Crystal & Space group & Functional & Remark & Formation energy [eV per atom] \\
\hline
TiTaAlC & P6$_{3}$mc, #186 & PET-OMAD-S (machine-learned potential) & - & -0.7 \\
K$_{2}$ZnGeO$_{4}$ & I$\bar{4}$, #82 & DFT (r2SCAN) & - & -1.9 \\
ZrTaNbSi$_{6}$ & P2, #3 & SCAN+rVV10 & doubtful: it includes the strain energy of another functional's geometry & -0.5 \\
AlIn2GaPSb3 & Pm & SCAN+rVV10 & - & -0.1 \\